Simulation summary

Compound & Symmetry & System & Theory & Remark & Vertical emission energy for recombination of a conduction band electron with the defect in charge state -1 [eV] & Franck-Condon photoionization energy for electron release from charge -2 [eV] & Vertical transition energy for radiative hole capture, initial charge state -2 [eV] & Franck-Condon photoionization energy for hole release from charge -1 [eV] \\
\hline
zincblende Si$_{0.5}$Ge$_{0.5}$ & F-43m & H$_{i}$-Ga$_{Si}$ associate, ordered-alloy cell, spin magnetization 1 μB with defect charge -1 and 0 μB with defect charge -2, defect charge -1 taken in a metastable atomic arrangement & DD-r²SCAN & one charge is never the lowest (negative U); the pair isn't bound at some charges; depends on the cell's size; such values missed their lab check & 0.53 & 0.73 & 0.37 & 0.57 \\